With r2SCAN+rVV10+SOC, we obtain for the point defect Cl_Br in cubic Fr2ScTlBr6 (No. 225) (1 of 24 replaced) an energy of substitution of -0.36 eV.
With HSE06, we obtain for the point defect C_N (site 2 of 5) in monoclinic CsSrN9 (No. 15) (1 of 36 replaced) an energy of substitution of 2.51 eV.
With r2SCAN, we obtain for Hg substituting for Cd in double perovskite Ba2CdWO6 (Fm-3m) (1 in 4) an energy of substitution of 2.56 eV.
Calculations on the point defect Sn_Sb (site 1 of 2) in triclinic In2AsSb (No. 1) (1 of 8 replaced) with TM (remark: doubtful: it includes the strain energy of another functional's geometry) yield an energy of substitution of 0.84 eV.
With PET-OMat-S (machine-learned potential), we obtain for a vanadium dopant on a niobium site (site 1 of 2) in orthorhombic TiNb3Mo4 (No. 47) (1 of 12 replaced) an energy of substitution of 0.19 eV.
With r2SCAN, we obtain for the point defect Pb_Si in orthorhombic RuPdGeSi (No. 31) (1 of 8 replaced) (remark: doubtful) an energy of substitution of 2.24 eV.
Calculations on the point defect C_P (site 3 of 3) in orthorhombic InAl3P3As (No. 25) (1 of 12 replaced) with LDA yield an energy of substitution of 2.71 eV.
With SevenNet-0 (machine-learned potential), we obtain for Cd substituting for Bi in Y3Sc3RuBi2 (P31m) (1 in 6) an energy of substitution of 1.12 eV.
With r2SCAN, we obtain for the point defect Li_Mg in cubic Ba3MgO (No. 221) (1 of 8 replaced) an energy of substitution of 0.23 eV.
With PBEsol, we obtain for the point defect Ge_Al (site 1 of 4) in orthorhombic Al6As5Sb (No. 25) (1 of 12 replaced) an energy of substitution of 1.39 eV.
Calculations on the point defect Zn_Ag in tetragonal Ti3Ag2 (No. 139) (1 of 18 replaced) with PET-OMAD-S (machine-learned potential) yield an energy of substitution of -0.24 eV.
Calculations on S substituting for O in CaZrTeO6 (P312) (1 in 18) with SevenNet-l3i5 (machine-learned potential) yield an energy of substitution of 2.74 eV.